DFT results

## gaseous NbBr4⁺, singlet, cation of: niobium tetrabromide
ωB97X-D3(BJ) results
distance between the central Nb atom and a coordinating Br atom: 2.328 Å
smallest Br–Nb–Br bond angle: 109 °
largest ∠Br–Nb–Br: 110 °